Formula & Symmetry & Method & Result \\
\hline
PdNi & R-3m & optB88-vdW & density of states N(E) averaged over approximately E_F ± 0.2 eV 1.557 states/eV per atom; Fermi velocity averaged over the Fermi surface 2.904 10⁵ m/s; electron spin polarization in an energy window around E_F -75.58 %; maximum spin magnetic moment on a single atom 0.781 μB \\
orthorhombic CoCu₇ & Pmmm, No. 47 & EAM (force field) & frequency of the lowest Γ-point optical mode (negative values denote imaginary frequencies) 54.31 cm^-1 \\